crystal, space group, system, functional, E_vac − E_CBM [eV], lab value
Sn2ZnCdAs4(101) slab, "I-4, no. 82", "half a plane of As termination above Zn, As and Sn, from the bulk band edges", r2SCAN+rVV10, 4.61, -
BaCaMgSbAs, Cmc21, "(100) surface, ending in BaCaMgSbAs over BaCaMgSbAs, from the bulk band edges", r2SCAN+rVV10, 2.95, -
CuB2O4, I-42d, "(110) surface, ending in O over CuBO, from the bulk band edges", hybrid DFT (HSE06), 5.02, -
ordered CaSe0.8S0.2(001) slab, "Immm, no. 71", "half a plane of CaS termination above CaSe, from the bulk band edges", r2SCAN+rVV10, 2.23, -
BiSbTe3, R3m, "(0001) surface, ending in Te over Bi, from the bulk band edges", r2SCAN+rVV10, 4.53, -
AuCuSeS3(10-2) slab, "P21/m, no. 11", "half a plane of Se2S4 termination above S, from the bulk band edges", DFT (r2SCAN), 5.14, -
CaSrBa2Se4(20-1) slab, "P2/m, no. 10", "half a plane of Ba termination above Se, from the bulk band edges", r2SCAN+rVV10, 1.59, -
NbBiO4(11-1) slab, "C2/c, no. 15", "O (out of BiO) termination above Bi (out of BiO) and O, from the bulk band edges", hybrid DFT (HSE06), 3.41, -
Bi2NiGaO6, R3, "(0001) surface, ending in Ga over 3 O, from the bulk band edges", DFT (r2SCAN), 4.78, -
sillimanite-type LiZnSO4F(101) slab, -, "O (out of SOF) termination above 2 O, ZnO, S2O (out of S2O2) and ZnO, from the bulk band edges", DFT (r2SCAN), 3.49, -
Ca2TiO4, Pnma, "(110) surface, ending in 2 O over TiO, from the bulk band edges", hybrid DFT (HSE06), 2.03, -
TeSe5(20-1) slab, "C2, no. 5", "half a plane of Se termination above Se and Se, from the bulk band edges", r2SCAN+rVV10, 4.27, -
AgScS2O8(110) slab, "C2/m, no. 12", "O termination above S and O, from the bulk band edges", DFT (r2SCAN), 5.16, -
half-Heusler TiPtSn, F-43m, "(100) surface, ending in Pt over TiSn, from the bulk band edges", hybrid DFT (HSE06), 3.72, -
MnSiF6(01-12) slab, "R-3, no. 148", "F termination above 2 F, from the bulk band edges", hybrid DFT (HSE06), 2.32, -
HfS3(010) slab, "Cmcm, no. 63", "2 S termination above Hf, from the bulk band edges", hybrid DFT (HSE06), 4.61, -
ZnCd2Te2Se(310) slab, "Cmc21, no. 36", "CdTe termination above CdZnTeSe, from the bulk band edges", hybrid DFT (HSE06), 4.12, -
SrSbAsO6, P312, "(10-11) surface, ending in 2 O over Sb, from the bulk band edges", hybrid DFT (HSE06), 3.41, -
Sr3NF3(210) slab, "Pm-3m, no. 221", "F (out of SrF2) termination above SrF (out of Sr2NF) and SrF2, from the bulk band edges", DFT (r2SCAN), 1.52, -
Cu4SnP10, R3m, "(01-12) surface, ending in half a plane of CuP2 over Cu2P2, from the bulk band edges", hybrid DFT (HSE06), 4.78, -
In3AgP2Te2(001) slab, "P-4m2, no. 115", "half a plane of Ag termination above Te, from the bulk band edges", r2SCAN+rVV10, 4.45, -
Mg9CuO10(30-1) slab, "C2/m, no. 12", "Mg9CuO10 termination above Mg9CuO10, from the bulk band edges", DFT (r2SCAN), 3.07, -
RuSrO3(001) slab, "C2/m, no. 12", "Sr termination above O, from the bulk band edges", DFT (r2SCAN), 4.09, -
Co3Cr4P6O24(001) slab, "P-1, no. 2", "O termination above Cr, O and P, from the bulk band edges", r2SCAN+U, 3.95, -
TiLi2F6(001) slab, "P42/mnm, no. 136", "LiF2 termination above TiF2, from the bulk band edges", hybrid DFT (HSE06), 3.14, -
TaAg3Te2Se2(110) slab, "Cmm2, no. 35", "half a plane of Ag termination above Te, from the bulk band edges", r2SCAN+rVV10, 2.95, -
galena (PbS), Fm-3m, "(210) surface, ending in half a plane of PbS over PbS, from the bulk band edges", r2SCAN+rVV10, 3.77, PbS (Fm-3m): electron affinity 4.6 eV (300 K)
V2Sr2O7(11-1) slab, "C2/m, no. 12", "2 O termination above V, from the bulk band edges", hybrid DFT (HSE06), 3.22, -
GdP5(010) slab, "P21/m, no. 11", "half a plane of GdP termination above P, from the bulk band edges", hybrid DFT (HSE06), 4.33, -
RbVO3, Pbcm, "(120) surface, ending in 2 O over O, from the bulk band edges", hybrid DFT (HSE06), 3.62, -
InAg5F8(110) slab, "C2/m, no. 12", "half a plane of Ag termination above Ag and F, from the bulk band edges", hybrid DFT (HSE06), 5.41, -
Ca3GeN3(01-12) slab, "R-3, no. 148", "Ca termination above N, from the bulk band edges", hybrid DFT (HSE06), 2.07, -